Simulation summary

| Compound | Symmetry | Case | Method | Remark | Result |
|---|---|---|---|---|---|
| pristine Si0.5Ge0.5(100) with buckled dimers in a p(2×2) arrangement | - | surface Si atom (bonded to Si and 2 Ge, and to I of the adsorbate; 0.6 Å below the adsorbate-free surface's top heavy atom) beside reacted SiH2I2 (split into H2ISi (on Ge and Si) and I (on Si)), adsorbed at an areal density of 0.82/nm² | r2SCAN ΔSCF on r2SCAN+rVV10 geometries | its lab check passed, but had no case like this; one random arrangement of the alloy; other products may be lower | core-level Si 2p3/2 binding energy (from the vacuum level of the adsorbate-free surface, calibrated to one measured line) 104.76 eV; core-level Si 2p3/2 binding-energy shift (relative to the substrate's own line) 0.55 eV; initial-state part of the Si 2p3/2 shift (relative to the substrate's own line) 0.57 eV; final-state (screening) part of the Si 2p3/2 shift (relative to the substrate's own line) -0.02 eV |
| gas-phase dissociative electron attachment e⁻ + GeMe3(NEt2) → GeMe3 + NEt2⁻ | - | - | B2GP-PLYP-D3(BJ)//ωB97X-D3(BJ) | not checked against measurements | thermochemical threshold energy at 0 K 2.58 eV |
| hexagonal La2O3 | P-3m1 | scandium-on-lanthanum substitution, minimum-energy configuration at every charge state | HSE06 | the supercell may bias an open shell's anisotropy; not checked against measurements | lowest principal value of the elastic dipole (positive if it expands the crystal) (charge +1, Fermi level at the valence band top) -4.6 eV; middle principal value of the elastic dipole (positive if it expands the crystal) (charge +1, Fermi level at the valence band top) -4.5 eV; highest principal value of the elastic dipole (positive if it expands the crystal) (charge +1, Fermi level at the valence band top) 0.7 eV |
| an O dangling bond (backed by one Si) near the interface of SiO2 on Si0.75Ge0.25(110) strained to Si | - | 5.8 Å into the amorphous SiO2 from interface 1 | HSE06 | one site in one model; one charge is only metastable; this method missed its lab check; includes rebonding | vertical level above valence band of Si0.75Ge0.25 (charge 0 to -1) 0.84 eV; relaxation energy after the vertical transition (charge 0 to -1) 1.53 eV; mass-weighted displacement ΔQ between the charge states (0/-1) 10.4 amu^½ Å |